{"compound": "S vacancy near the interface between amorphous HfO2 and monolayer MoS2, HfO2 on top", "system": "1.5 Å into the monolayer MoS2 from interface 2, total charge 0, reaction: the S vacancy + H2 → 2 H on its cations", "method": "r²SCAN+rVV10", "remark": "one path at one site in one model; a lower spin state wasn't relaxed; not checked against measurements", "energy of the transition state relative to the neutral site alone and H2 in the gas [eV]": 0.67}